DFT results

r2SCAN gives Sc17Mo3TcO36 (space group P1, No. 1) a density of 4.46 g cm⁻³, a signed distance to the hull of all other phases (positive above) of 24 meV per atom and a cohesive energy (E_coh) of 6.78 eV atom⁻¹.
r2SCAN predicts that BaAuTl3 (space group I4mm) has a density of 10.37 g cm⁻³, a signed distance to the hull of all other phases (positive above) of 4 meV per atom, a cohesive energy (E_coh) of 2.75 eV atom⁻¹ and a density of states at the Fermi level of 0.52 per eV per atom.
r2SCAN gives B2 SrCd a density of 5.04 g cm⁻³, a signed distance to the hull of all other phases (positive above) of -14 meV per atom, a cohesive energy (E_coh) of 1.77 eV atom⁻¹ and a density of states at the Fermi level of 0.69 per eV per atom.
r2SCAN predicts that SrCa11(O2)6F12 (space group P1, No. 1) has a density of 3.30 g cm⁻³, a signed distance to the hull of all other phases (positive above) of 13 meV per atom and a cohesive energy (E_coh) of 5.12 eV atom⁻¹.
r2SCAN gives MgZnS2 (space group I-42d) a density of 3.03 g cm⁻³, a signed distance to the hull of all other phases (positive above) of 27 meV per atom and a cohesive energy (E_coh) of 3.58 eV atom⁻¹.
r2SCAN gives eta-AuSn4 (space group Ccce, No. 68) a density of 8.76 g cm⁻³, a signed distance to the hull of all other phases (positive above) of 85 meV per atom, a cohesive energy (E_coh) of 3.27 eV atom⁻¹ and a density of states at the Fermi level of 0.43 per eV per atom. Experimentally, AuSn4 (η, PtSn4 type, Aea2) has a density of 9.2 g/cm³.
r2SCAN+rVV10 gives ThSbTe (space group P4/nmm) a density of 8.94 g cm⁻³, a signed distance to the hull of all other phases (positive above) of -50 meV per atom, a cohesive energy (E_coh) of 5.11 eV atom⁻¹ and a density of states at the Fermi level of 0.41 per eV per atom.
r2SCAN gives HfNiBi (space group F-43m, No. 216) a density of 12.39 g cm⁻³, a signed distance to the hull of all other phases (positive above) of 163 meV per atom, a cohesive energy (E_coh) of 4.68 eV atom⁻¹ and a density of states at the Fermi level of 0.56 per eV per atom.
r2SCAN predicts that hexagonal Pd2Ge has a density of 10.50 g cm⁻³, a signed distance to the hull of all other phases (positive above) of -65 meV per atom, a cohesive energy (E_coh) of 4.55 eV atom⁻¹ and a density of states at the Fermi level of 0.21 per eV per atom. In the lab, it shows a density of 10.69 g/cm³ (Fe2P type, X-ray density).
r2SCAN gives VBe8Si7As12P4 (space group P1, No. 1) a density of 3.77 g cm⁻³, a signed distance to the hull of all other phases (positive above) of 60 meV per atom and a cohesive energy (E_coh) of 3.91 eV atom⁻¹.
r2SCAN gives Sr15MgNb8O24N8 (space group Cm) a density of 5.20 g cm⁻³, a signed distance to the hull of all other phases (positive above) of 36 meV per atom and a cohesive energy (E_coh) of 5.98 eV atom⁻¹.
r2SCAN gives Fe3CoAl (space group Cm, No. 8) a density of 7.09 g cm⁻³, a signed distance to the hull of all other phases (positive above) of 53 meV per atom, a cohesive energy (E_coh) of 4.65 eV atom⁻¹ and a density of states at the Fermi level of 0.52 per eV per atom.
r2SCAN predicts that Hf2Be2In (space group P4/mbm) has a density of 10.10 g cm⁻³, a signed distance to the hull of all other phases (positive above) of -58 meV per atom, a cohesive energy (E_coh) of 4.84 eV atom⁻¹ and a density of states at the Fermi level of 0.35 per eV per atom.
r2SCAN+rVV10 gives AgIn5Te8 (space group C2, No. 5) a density of 5.76 g cm⁻³, a signed distance to the hull of all other phases (positive above) of -8 meV per atom and a cohesive energy (E_coh) of 2.98 eV atom⁻¹.
HSE06 gives La8V7TcO32 (space group P1, No. 1) a density of 5.14 g cm⁻³ and a signed distance to the hull of all other phases (positive above) of 30 meV per atom.
r2SCAN+rVV10 gives TlMo3Te3 (space group P63/m, No. 176) a density of 8.04 g cm⁻³, a signed distance to the hull of all other phases (positive above) of -83 meV per atom and a cohesive energy (E_coh) of 4.32 eV atom⁻¹.